* LiScNpS4 (Imma): r²SCAN shifted to the HSE06 gap n(0) 2.32, ion-clamped dielectric constant 5.38, refractive index at 589 nm 2.46, static electronic birefringence 0.081, optical birefringence at 589 nm 0.112, photon energy at which the direct absorption coefficient reaches 1 μm⁻¹ 2.83 eV
* Sr6Te3Se2S (C2/m): r²SCAN+rVV10 shifted to the HSE06 gap n(0) 2.26, ion-clamped dielectric constant 5.10, refractive index at 589 nm 2.40, static electronic birefringence 0.006, optical birefringence at 589 nm 0.001, photon energy at which the direct absorption coefficient reaches 1 μm⁻¹ 3.14 eV
* Hg(ClO4)2·6H2O (P-3m1): r²SCAN+rVV10 shifted to the HSE06 gap n(0) 1.57, ion-clamped dielectric constant 2.47, refractive index at 589 nm 1.58, static electronic birefringence 0.025, optical birefringence at 589 nm 0.023, νd 68 [experimental value: Hg(ClO4)2(H2O)6 (phase not stated): refractive index 1.509 (at 589 nm, along c)]
* Ba2ZrWO6 (I4/mmm): r²SCAN+U shifted to the HSE06 gap n(0) 2.34, ion-clamped dielectric constant 5.46, refractive index at 589 nm 2.61, static electronic birefringence 0.044, optical birefringence at 589 nm 0.164, photon energy at which the direct absorption coefficient reaches 1 μm⁻¹ 2.48 eV